DFT results

Crystal  Functional  Valence-band edge of the film above that of the substrate [eV]  Conduction-band edge of the film above that of the substrate [eV]
Na₃OCl(100)/Cu₂ZnGeTe₄(001) heterointerface  r2SCAN+rVV10 with HSE06 band edges  -1.28  1.99